DFT results

a-Ga-Zn-O (cation ratio Ga:Zn = 1:2), Zn atom (neighbours O at 1.91, 1.95, 2.20 and 2.27 Å; nearest metal Zn at 3.15 Å; 2.1 Å from the defect) at an O vacancy (charge +1; the missing O was bonded to 4 Zn; nearest metals Zn at 1.7 Å, Zn at 2.1 Å, Zn at 2.1 Å, Zn at 2.6 Å and Zn at 3.2 Å) by r2SCAN meta-GGA (remark: a learned potential made the glass; this form is never the stable one in HSE06) → net s spin on the atom (in its PAW sphere) 0.028 electrons, net p spin on the atom (in its PAW sphere) 0.022 electrons, net d spin on the atom (in its PAW sphere) 0.005 electrons
gas-phase ligand exchange between SiH2Cl2 and Al(CH3)3 to form SiH2ClCH3 and Al(CH3)2Cl by transition-state theory with Eckart tunneling on ωB97M-V//ωB97X-D3(BJ) (remark: not checked against measurements) → log10 of the rate constant in cm³ molecule⁻¹ s⁻¹ (100 °C, high-pressure limit) -24.0, log10 of the rate constant in cm³ molecule⁻¹ s⁻¹ (200 °C, high-pressure limit) -22.1, log10 of the rate constant in cm³ molecule⁻¹ s⁻¹ (300 °C, high-pressure limit) -20.8, log10 of the rate constant in cm³ molecule⁻¹ s⁻¹ (400 °C, high-pressure limit) -19.9
nitrogen substituting for oxygen in amorphous InGaZnO4 generated with a cooling rate of 3 K/ps, oxygen site, original nearest neighbors: Ga 1.84 Å, In 2.06 Å, In 2.12 Å by HSE06 (relaxed in HSE06) (remark: a learned potential made the glass; not checked against measurements, and a related check on crystals missed; one site in one model) → reaction energy of filling the O vacancy (negative if favourable) (from ½N2, charge 0 when empty and -1 when filled, Fermi level at the conduction band minimum) 0.05 eV, reaction energy of filling the O vacancy (negative if favourable) (from ½N2, charge +2 when empty and -1 when filled, Fermi level at the conduction band minimum) -0.12 eV
amorphous InGaZnO_x (In/Ga/Zn molar ratio 5/1/3), O atom (bonded to 2 In and 2 Zn at 1.97 to 2.22 Å), undefected host, quenched structure no. 1 by HSE06 on r²SCAN geometries (remark: such values missed their lab check; a learned potential made the glass) → quadrupole coupling C_Q of ¹⁷O -2.37 MHz